Simulation summary

O6 Sn2 V1 in Amm2 by r2SCAN+U+rVV10 → formation energy -2.11 eV per atom
Au2 O6 Ru1 in P-1 by r2SCAN meta-GGA → density 7.08 g/cm³, energy above competing phases 54 meV/atom, cohesive energy 3.78 eV/atom
MnMoN in Pmn21 by DFT (PBEsol) → bulk modulus 243 GPa
S4 Sn2 Zr1 in C2/m by r2SCAN+rVV10 → volume 24.2 Å³ per atom
Co4 Cu1 Y1 in P-6m2 by r2SCAN meta-GGA → volume 13.8 Å³ per atom
Fe12 K1 La1 O20 in F23 by r2SCAN+U → magnetisation with spins free to turn 0.00 T, net moment per magnetic atom with spins free to turn 0.00 μB
Al1 Cu3 Ti2 in P6₃/mmc by r2SCAN meta-GGA → net magnetic moment 0.52 μB per atom
C3 Ca3 Te1 in P-6m2 by r2SCAN+rVV10 → density 3.33 g/cm³, cohesive energy 5.25 eV/atom
CaGe2 in P-3m1 by r2SCAN meta-GGA → net magnetic moment 0.00 μB per atom
Fe3 O6 W1 in Pa-3 by r2SCAN+U → formation energy -1.77 eV per atom
Co1 S1 in P4₂/mnm, double counting: fixed, bands: r2scan, kelvin: 600 by r2SCAN+DMFT at 600 K with a fixed double counting, paramagnetic → paramagnet's gap by DMFT 0.0 eV, paramagnet's largest lasting local moment along one axis by DMFT 0.71 μB, largest instantaneous local moment along one axis by DMFT 1.67 μB
Ru2 Si1 Ti2 in C2/m by r2SCAN meta-GGA → density 7.60 g/cm³, energy above competing phases 129 meV/atom, cohesive energy 6.09 eV/atom, states at Fermi level 0.33 per eV per atom
Cu1 Hg1 Mn2 in Fm-3m, double counting: fixed, bands: r2scan, kelvin: 600 by r2SCAN+DMFT at 600 K with a fixed double counting → magnetic ions' share of the states at the poorer edge of the gap by DMFT, taken as 0 if there is no gap or a wide band sets it 0.00 %, mean lasting moment of the Mn atoms by DMFT 3.60 μB
As1 Ir1 O5 in P2₁2₁2₁ by r2SCAN+rVV10 → net magnetic moment 0.00 μB per atom
(11-20)-oriented Mn3 Si1 surface in P6₃/mmc by r2SCAN meta-GGA → surface energy 1.86 J/m²
Co2 Sn5 in C2/c by r2SCAN meta-GGA → net magnetic moment 0.00 μB per atom
(11-20)-oriented Al1 C3 N1 Si2 Ti1 surface in P3m1 by r2SCAN meta-GGA → surface energy 2.60 J/m²
O6 Sn2 Ta1 in P-3 by r2SCAN+rVV10 → density 7.36 g/cm³, energy above competing phases 145 meV/atom, cohesive energy 5.82 eV/atom
Fe2Pt in I4/mmm by PBEsol with spin-orbit coupling in second variation → orbital moment of the most magnetic atom in PBEsol 0.042 μB
Ca1 I1 Li1 Se1 in P6₃mc by r2SCAN meta-GGA → volume 29.1 Å³ per atom
Mo2 N3 Y1 in P6₃/mcm by r2SCAN meta-GGA → formation energy -0.83 eV per atom
HfTiSe3 in Pnma by r2SCAN+rVV10 → theoretical band gap 0.00 eV
Ag1 Ge1 Si1 Te4 in P1 by r2SCAN+rVV10 → net magnetic moment 0.00 μB per atom
C4 Sc1 Ta3 W1 Zr1 in R3m by r2SCAN meta-GGA → formation energy -0.70 eV per atom